Computed values

[HISS] oxygen vacancy with incorporated nitrogen near the interface between amorphous HfO2 and the amorphous InGa3Zn2O8 beneath it, in the amorphous InGa3Zn2O8, 1.4 Å away from interface 1 (remark: one site in one model; a metastable level in HSE06; the glass itself may hold the carrier; includes a wider rearrangement of the stack; an unsure charge correction; the same calculation in HSE06 missed its lab check): +2/+1 CTL referenced to the VBM of amorphous InGa3Zn2O8 = 3.60 eV
[TASK] Zn_Al near the a-Al2O3/a-InGa3Zn2O8 interface, distance to interface 1 = 5.2 Å, in a-Al2O3, O coordination number 6 (remark: one site in one model; the glass itself may hold the carrier; the same calculation in HSE06 missed its lab check): 0/-1 CTL referenced to the VBM of amorphous InGa3Zn2O8 = 0.57 eV